{"formula": "orthorhombic MgSeTe₂Zn₂", "sg": "Imm2", "case": "-0.8% isotropic strain within the (001) plane", "xc": "DFT-PBEsol", "lattice parameter a [Å]": 4.219, "cell length b [Å]": 4.252, "length of lattice vector c [Å]": 18.30, "crystal density [g/cc]": 4.950, "average nearest-neighbor distance [Å]": 2.568, "smallest first-neighbour distance of tellurium [Å]": 2.613}
{"formula": "cubic Al₃Co", "sg": "Pm3̄m", "case": "uniaxially strained by -1.5% along [111]", "xc": "DFT-PBEsol", "lattice parameter a [Å]": 3.752, "crystal density [g/cc]": 4.400, "average nearest-neighbor distance [Å]": 2.636, "smallest first-neighbour distance of cobalt [Å]": 2.636, "maximum first-shell bond length around cobalt [Å]": 2.669}